Computed values

When V3Al (P4/mmm) (under biaxial strain of -2.4% in the (100) plane, other dimensions fixed) is calculated with r2SCAN-L, the calculated band gap is 0.00 eV. In experiments on unstrained V3Al (phase not stated), the band gap is 0 eV (a metal, no gap).
When NbRhSn half-Heusler ([111] axis strained uniaxially by +0.75%) is calculated with GW (G0W0@HSE06), the calculated band gap is 1.05 eV.
When RbLiGeF6 (P312) is calculated with LAK, the calculated band gap is 6.97 eV.
When ordered In0.4Al0.6P0.4As0.6 (R3m) is calculated with HSE06, the calculated band gap is 1.60 eV.
When SrMg2Ti2O7 (Imm2) ([100] axis strained uniaxially by -1%) is calculated with RS-DDH, the calculated band gap is 4.32 eV.
When BaTiNb2O8 (P-3m1) (-3% uniaxial strain along [11-20]) is calculated with HSE06, the calculated band gap is 4.49 eV.
When SrSnV2O8 (P-3m1) (-3% biaxial strain in the (11-20) plane) is calculated with DD-RSH-CAM, the calculated band gap is 6.84 eV.
We ran mTASK on H4SnNCl3 (R3) (pressurized to 3 GPa) and found that its calculated band gap is 1.79 eV.
We ran HSE06 on NaBaHgAs (F-43m) and found that its calculated band gap is 1.15 eV.
When LaAu2Cu2 (I4/mmm) is calculated with PBEsol+SOC, the calculated band gap is 0.00 eV.
We ran GW (G0W0@PBEsol) on Li2YAlO4 (I-42m) and found that its calculated band gap is 7.14 eV.
We ran r²SCAN on rock-salt PbSe (Fm-3m) (at 6 GPa) and found that its calculated band gap is 0.31 eV. Experimentally, PbSe (cubic, Fm-3m) at ambient pressure has a band gap of 0.27 eV (300 K).
We ran TASK on LaSc5O9 (Cm) (-1.6% uniaxial strain along [010]) and found that its calculated band gap is 4.33 eV.
We ran SCAN on ordered LaIn0.5Ga0.5 (P4/mmm) and found that its calculated band gap is 0.00 eV.
We ran PBEsol on CuInS2 (C2/m) and found that its calculated band gap is 0.94 eV. In experiments on CuInS2 (tetragonal, I-42d), the band gap is 1.5 eV (direct).
We ran LDA on Ti3MnFe2 (P4/mmm) (pressurized to 8 GPa) and found that its calculated band gap is 0.00 eV.
When WNi2Au (P4/mmm) is calculated with HSE12+SOC, the calculated band gap is 0.00 eV.
When Ga2AlPAs2 (I-4m2) (at 0.5 GPa) is calculated with r²SCAN, the calculated band gap is 1.77 eV.
When wolframite-type InTaO4 (+1% biaxial strain parallel to (001)) is calculated with HSE12s, the calculated band gap is 5.66 eV.
When LaSbS2F2 (Pmn21) is calculated with PBEsol, the calculated band gap is 1.80 eV.
We ran vdW-DF-C09 on ordered Sr0.5Ca0.5Ir2Ge2 (Cmmm) and found that its calculated band gap is 0.00 eV.
We ran HSE06 on Sr3La3P3Te2Se (Cm) and found that its calculated band gap is 1.53 eV.
When AgTlGeF6 (P312) (-4.5% biaxial strain in the (0001) plane) is calculated with HSE06, the calculated band gap is 4.85 eV.
When BaSb2O6 (P4/mmm) (-2% biaxial strain parallel to (001)) is calculated with HSE06 (remark: doubtful), the calculated band gap is 0.99 eV.